| crystal | space group | case | theory | remark | result |
|---|---|---|---|---|---|
| adsorbed N₂ on tetragonal MoSi₂(112) (Si termination, Si precoverage 16.9 nm⁻²) | - | lateral cell area: 1.24 nm² | rev-vdW-DF2 | the surface itself rearranges; the layer rearranges into a lower form than its reference; the layer has a lower arrangement that the search missed | N-N bond length of the adsorbed species 1.10 Å |
| c-[C(C(C)(CH₂))CHCHC(CH₂)CHCH] adsorbed on Ru(0001) | - | - | rev-vdW-DF2 | this method missed its lab check | E_f (vs. CH₄(g), H₂(g)) 7.74 eV |
| breaking of the silicon-silicon bond in Si(SiH₃)₃-SiH₃ (a molecular model of silicon) by the F⁻ ion in water | - | 3 more waters included explicitly, 1 mol dm⁻³ etchant, proceeds directly with no adduct | ωB97M-V/SMD//B3LYP-D4 | this method missed its lab check; the change with temperature is unreliable | Gibbs free energy of activation ΔG‡ at 80 °C for the greatest climb from the reactants or any previously reached minimum 138.4 kJ/mol; decadic logarithm of the Eyring–Polanyi rate per bond in s⁻¹ at 80 °C with etchant at 1 mol dm⁻³ -7.6 |
| gaseous GaEtCl⁻ | - | singlet, anion of: chloro(ethyl)gallium | ωB97X-D3(BJ) | - | Ga–C distance (center to ligand) 2.077 Å; gallium–chlorine distance 2.399 Å; θ(C–Ga–Cl) 93 ° |
| model of the nitrided Si(001)–SiO₂ interface | - | Si atom (bonded to 1 O at 1.63 Å, 1 F at 1.64 Å and 2 Si at 2.33 to 2.34 Å; bonded to the added F; 1.3 Å into the Si from the interface) at a regular Si-Si bond with added 2 F (charge 0; 1.3 Å into the Si from the interface) in a stack | PBEsol ΔSCF on HSE06 geometries | atoms' shifts narrowly missed their lab check; one small model of the interface; the frozen core made Si's shifts 12% too large in test molecules | Si 2p core-level shift relative to the same atom in the defect-free structure 0.94 eV; initial-state component of the Si 2p CLS vs. the same atom in the defect-free cell 0.53 eV; core-hole screening contribution to the Si 2p shift with respect to the same atom in the absence of the defect 0.41 eV |
| hydroxylated α-cristobalite SiO₂(101) with 4.9 single silanols per nm² | - | reaction O-Sn(NMe2)3* + O → O-Sn(NMe2)2(NMeCH2)* + OH (hydrogen abstraction by a radical; following O-H* + Sn(NMe2)4 → O-Sn(NMe2)3* + HNMe2; the grafted Sn is bonded to one O of the surface), lateral cell area of 1.63 nm² | rev-vdW-DF2//r2SCAN+rVV10 | not checked against measurements | energy change from the separated reactants to the separated products, at the energetically preferred site found -0.76 eV |
| ZrSiO₄ in non-crystalline form | - | one He atom, transition state at the bottleneck of one cell, in a ring of 5 Zr, 4 Si and 9 O atoms, centered 2.05 Å from the nearest atom of the unperturbed glass, shortest contact He–O 2.22 Å | r2SCAN+rVV10 | a learned potential made the glass | helium partial charge from Bader analysis -0.02 e; maximum atomic displacement of the glass 0.20 Å; strain energy of the glass network 0.10 eV |
| free pair of neutral arsenic and krypton atoms | - | b = 0 trajectory on the lowest electronic state found, as a function of relative translational energy | scalar-relativistic CCSD(T) | not checked against measurements | classical turning point at 1 eV 2.648 Å; classical turning point at 3 eV 2.136 Å; classical turning point at 10 eV 1.718 Å; classical turning point at 30 eV 1.417 Å; classical turning point at 100 eV 1.102 Å; classical turning point at 300 eV 0.837 Å |
| CH(ads) on NiSi(111) with Ni/Si termination | - | - | optB88-vdW//rev-vdW-DF2 | the same calculation in rev-vdW-DF2 missed its lab check | E_f (vs. CH₄(g), H₂(g)) 0.96 eV |
| bare NiAl(110) following iodine adsorption, 13.0 × 10¹⁴ cm⁻² I added | - | A = 0.92 nm² per surface cell | r2SCAN+rVV10 | a rebuilt layer, which a real surface needn't reach | mean Bader charge (added I bonded to 1 Al and 1 Ni) -0.58 e; mean I-Ni bond length (added I bonded to 1 Al and 1 Ni) 2.672 Å; mean I-Al bond length (added I bonded to 1 Al and 1 Ni) 2.619 Å |
| α-gallium oxide | - | As atom occupying an O lattice site, atoms exchanged with reservoirs of the pure elements | HSE06 | not checked against measurements | formation energy at the VBM for charge state -1 11.77 eV |
| polar orthorhombic (Pca21) Hf0.5Zr0.5O2 with Ti on 12.5% of the cation sites | - | (111) film at 0% biaxial strain, one quasi-random Hf14Zr14Ti4O64 cell | HSE06 on r2SCAN+rVV10 geometries | not checked against measurements | calculated Eg (counting any defect levels) 4.61 eV |
| O-site-doped ZnO (P63mc, [H]/([H]+[O]) = 2.78%, N_H = 1.2×10²¹ cm⁻³) | - | neutral dopants in a periodic supercell, lattice constants fixed at the undoped r2SCAN values, 3m site symmetry, without SOC | HSE06 on r2SCAN geometries | this method missed its lab check; another form is close in energy, and other methods may prefer it | calculated Δ(EC − EV) on doping for the host-like band edges 0.112 eV |
| monoclinic HfO2 | P21/c | Rh on Hf's site, net spin 1 μB at charge -2 and 0 μB at charge -3, in a metastable form at charge -3 | HISS | - | ΔQ (-2/-3) 7.61 amu^½ Å; max. atomic displacement, -2/-3 1.02 Å |
| clean TiN(100) | - | tetrakis(dimethylamido)molybdenum adsorbed on a full inhibitor layer of acetylacetone (enol) (bound by Hacac → C5H7O2* + ½ H2; 3.4 per nm²), 1.78 nm² supercell, gas pressure 10 Pa | transition-state theory on optB88-vdW//r2SCAN+rVV10 | not checked against measurements; its electronic state is in doubt; with estimated vibrations | log10(equilibrium coverage) of the molecularly adsorbed species at 250 °C, as a fraction of sites and with reactions neglected -8.4 |
| antipolar orthorhombic (Pbca) ZrO2 with Al on 3.12% of the cation sites and Ta on 3.12% of the cation sites | - | stress-free, one quasi-random Zr30AlTaO64 cell | HSE06 on r2SCAN+rVV10 geometries | not checked against measurements | highest occupied state relative to that of the ferroelectric Pca2_1 phase (anion alignment) -0.09 eV; lowest unoccupied level relative to that of the polar Pca21 phase, aligned at the anions -0.13 eV |
| gas-phase reaction InCl2 → InCl + Cl | - | - | r2SCAN-D4//PBE0-D3(BJ) | not checked against measurements | BDE at 298 K 202.6 kJ/mol |
| monoclinic P21/c ZrO₂ with 3.12% cation-site Ba doping and 1.56% of O sites vacant for charge compensation | - | +3% biaxial strain relative to the polar phase's (111) plane, lowest-energy orientation for this phase, one Zr₃₁BaO₆₃ SQS cell | r2SCAN+rVV10 | - | ⟨Z*⟩ of Ba 2.90 e; ⟨Z*⟩ of Zr 5.30 e; ⟨Z*⟩ of O -2.65 e |
| ZnO(0001) (wurtzite, hydroxylated, 5.6 bridging OH/nm²) | - | C atom (in CH3O3S; bonded to 3 H and S) of the adsorbed product of the step OH* + MeSO3H → O3SMe* + H2O, adsorbed at a surface density of 0.92 × 10¹⁴ per cm² | r2SCAN on r2SCAN+rVV10 geometries | the slab has an unscreened polarization field; the product may have lower forms | ground-state q_Bader(C) -0.18 e; QTAIM charge of C in the presence of the core hole, including the hole's charge -1.18 e; Bader electrons gained by the adsorbate upon core-hole creation (overestimates the charge transfer) 0.15 |
| amorphous Si2N2O | - | reaction Si-N + H2 → Si-H + H-N of one molecule with one Si-N bond, at one 1.77 Å bond picked for a low transition state, with the attacked Si bonded to 4 N, and the leaving N to 3 Si at angles of 120° and 132° to the bond | rev-vdW-DF2 on r2SCAN+rVV10 geometries | the same calculation in r2SCAN+rVV10 missed its lab check on reaction energies; a learned potential made the glass | ΔEr with respect to the isolated gas molecule and the empty glass host (exothermic if < 0) 0.52 eV |
| gas-phase dissociative ionization e⁻ + GaMe(OH2) → GaMe + H2O⁺ + 2 e⁻ | - | - | r2SCAN-D4//ωB97X-D3(BJ) | not checked against measurements | reaction threshold energy from thermochemistry at 0 K 12.60 eV |
| amorphous indium gallium zinc oxide with In:Ga:Zn = 2:2:1 | - | - | HSE06 | a learned potential made the glass | relative contribution of In orbitals to the bottom conduction state 26 %; relative contribution of Ga orbitals to the bottom conduction state 14 %; relative contribution of Zn orbitals to the bottom conduction state 8 %; relative contribution of O orbitals to the bottom conduction state 52 % |
| gaseous WF2(NH2)⁺ | - | triplet, cation of: amidodifluorotungsten | PBE0-D3(BJ)//ωB97X-D3(BJ) | the singlet is spin-contaminated, so the true gap may differ much; a ground state's spin is unsure | E(singlet) − E(triplet) 0.12 eV |
| a-InGaZnO (In:Ga:Zn = 1:1:4) | - | Zn atom (bonded to 4 O; 3.77 Å from the defect) at an O vacancy holding one H (charge +1; as H on metal; the missing O was bonded to 4 Zn; nearest metals Zn at 1.9 Å, Zn at 2.1 Å, Zn at 2.4 Å, Zn at 2.8 Å and Zn at 2.9 Å) | r2SCAN | not checked against measurements; a learned potential made the glass; without the cell's charged background, about 0.2 eV higher per unit of positive charge; with the core hole its sign may differ | initial-state Zn 1s core-level binding energy shift relative to the Zn average in the defect-free film 0.25 eV; initial-state contribution to the Zn 1s binding energy shift, referenced to the same atom with no defect present -0.03 eV |